At the r2SCAN+rVV10 level, a C atom (in CH3; bonded to 3 H, and to 3 Ru of the surface) of reacted SiMe3F (split into C2H6FSi (on Ru) and CH3 (on Ru)) on bare Ru(0001) (coverage 0.99 per nm²) (remark: other products may be lower) shows a distance from C to its nearest bonded H neighbour of 1.09 angstrom, a largest bonded C–H distance of 1.18 angstrom, a shortest C–Ru bond length to the surface of 2.17 angstrom, a length of the longest bond from carbon to surface ruthenium of 2.37 angstrom and a height above the topmost non-hydrogen atom of the adsorbate-free surface of 1.7 angstrom.
According to r2SCAN+rVV10, a C atom (in C6H18HfN3; bonded to 3 H and N; one of 6 alike) of the adsorbed product of the step Hf(NMe2)4 → Hf(NMe2)3* + NMe2* on clean (1̄11)-oriented monoclinic HfO₂ surface (coverage 0.76 per nm²) (remark: the product may have lower forms) has a distance from C to its nearest bonded H neighbour of 1.09 angstrom, a largest bonded C–H distance of 1.10 angstrom, a C–N bond length of 1.45 angstrom and a height above the topmost non-hydrogen atom of the adsorbate-free surface of 4.1 angstrom.
At the r2SCAN+rVV10 level, a C atom (in C2H6N; bonded to 3 H and N; C-N 1.46 Å) of reacted Ta(NMe2)5 (split into C8H24N4Ta (on Mo and O) and C2H6N (on Mo)) on Mo(110) slab with a p(2×1) array of O adatoms in threefold-coordinated hollows (½ monolayer) (coverage 0.89 per nm²) (remark: other products may be lower) shows a distance from C to its nearest bonded H neighbour of 1.09 angstrom, a largest bonded C–H distance of 1.11 angstrom and a height above the topmost non-hydrogen atom of the adsorbate-free surface of 1.4 angstrom.
According to r2SCAN+rVV10, a C atom (in C4H12HfO4; bonded to 3 H and O; C-O 1.45 Å) of reacted Hf(OMe)4 (turned into C4H12FHfO4 (with F from the slab, on Si)) on β-Si3N4(0001) with 6.0 F and 6.0 NH per nm² (coverage 0.67 per nm²) (remark: other products may be lower) has a distance from C to its nearest bonded H neighbour of 1.08 angstrom, a largest bonded C–H distance of 1.10 angstrom and a height above the topmost non-hydrogen atom of the adsorbate-free surface of 0.8 angstrom.
At the r2SCAN+rVV10 level, a C atom (in C2H6N; bonded to 3 H and N; one of 2 alike) of the adsorbed product of the step Si-H* + HfCp(NMe2)3 → Si-NMe2* + HfH(C5H5)(NMe2)2 on H-terminated Si(100)-(2×1) (one H per dimer atom) (coverage 0.85 per nm²) (remark: the product may have lower forms) shows a distance from C to its nearest bonded H neighbour of 1.09 angstrom, a largest bonded C–H distance of 1.10 angstrom, a C–N bond length of 1.45 angstrom and a height above the topmost non-hydrogen atom of the adsorbate-free surface of 2.0 angstrom.
At the r2SCAN+rVV10 level, a C atom (in C9H24N3Zr; bonded to 2 H, N and C; C-N 1.45 Å, C-C 1.53 Å; one of 2 alike) of reacted Zr(NEtMe)4 (split into C9H24N3Zr (on O and Si) and C3H8N (on Si)) on dried a-SiO₂ with strained, exposed Si atoms and 1.4 free OH groups per nm² (coverage 0.69 per nm²) (remark: one small patch, and a learned potential made the glass; the surface is metastable, as it has a lower form; other products may be lower) shows a distance from C to its nearest bonded H neighbour of 1.10 angstrom, a largest bonded C–H distance of 1.11 angstrom and a height above the topmost non-hydrogen atom of the adsorbate-free surface of 3.3 angstrom.
At the r2SCAN+rVV10 level, a C atom (bonded to 3 H and N; one of 2 alike) of intact adsorbed SiH3(NMe2) on amorphous InGaZnO₄ with a surface OH density of 6.9 nm⁻² (coverage 0.86 per nm²) (remark: one small patch, and a learned potential made the glass; the surface is metastable, as it has a lower form; partly dissociated, with a bond stretched by over 18%) shows a distance from C to its nearest bonded H neighbour of 1.09 angstrom, a largest bonded C–H distance of 1.10 angstrom, a C–N bond length of 1.47 angstrom and a height above the topmost non-hydrogen atom of the adsorbate-free surface of 1.6 angstrom.
At the r2SCAN+rVV10 level, a C atom (bonded to 3 H and N; one of 4 alike) of intact adsorbed SiMe2(NMe2)2 on clean RuAl(110) surface (coverage 1.00 per nm²) shows a distance from C to its nearest bonded H neighbour of 1.09 angstrom, a largest bonded C–H distance of 1.10 angstrom, a C–N bond length of 1.49 angstrom and a height above the topmost non-hydrogen atom of the adsorbate-free surface of 3.0 angstrom.
At the r2SCAN+rVV10 level, a C atom (in C12H33HfN4; bonded to 2 H, N and C; C-N 1.48 Å, C-C 1.52 Å) of reacted Hf(NEtMe)4 (turned into C12H33HfN4 (with H from the slab, on O)) on amorphous Al₂O₃ with a surface OH density of 7.2 nm⁻² (coverage 0.45 per nm²) (remark: one small patch, and a learned potential made the glass; the surface is metastable, as it has a lower form; other products may be lower) shows a distance from C to its nearest bonded H neighbour of 1.09 angstrom, a largest bonded C–H distance of 1.10 angstrom and a height above the topmost non-hydrogen atom of the adsorbate-free surface of 0.8 angstrom.
At the r2SCAN+rVV10 level, a C atom (bonded to 3 H and C; C-C 1.52 Å; 2.9 Å above the adsorbate-free surface's top heavy atom) of intact adsorbed AlEt3 on adsorbate-free Ir(111) (coverage 0.98 per nm²) (remark: partly dissociated, with a bond stretched by over 18%) shows a distance from C to its nearest bonded H neighbour of 1.09 angstrom and a largest bonded C–H distance of 1.10 angstrom.
At the r2SCAN+rVV10 level, a C atom (in C3H9Si; bonded to 3 H and Si; one of 3 alike) of reacted SiHMe3 (split into C3H9Si (on O) and H (on Zr)) on clean (1̄11)-oriented monoclinic ZrO₂ surface (coverage 0.75 per nm²) (remark: other products may be lower) shows a distance from C to its nearest bonded H neighbour of 1.09 angstrom, a largest bonded C–H distance of 1.10 angstrom, a C–Si bond length of 1.87 angstrom and a height above the topmost non-hydrogen atom of the adsorbate-free surface of 1.9 angstrom.
At the r2SCAN+rVV10 level, a C atom (bonded to 3 H and Al; one of 2 alike) of intact adsorbed AlMe3 on CoSi₂(111) without adsorbates, its outer trilayer consisting of one Co plane between two Si planes (coverage 0.91 per nm²) (remark: at best metastable, as a reacted form is lower) shows a distance from C to its nearest bonded H neighbour of 1.09 angstrom, a largest bonded C–H distance of 1.10 angstrom, a C–Al bond length of 1.96 angstrom and a height above the topmost non-hydrogen atom of the adsorbate-free surface of 3.2 angstrom.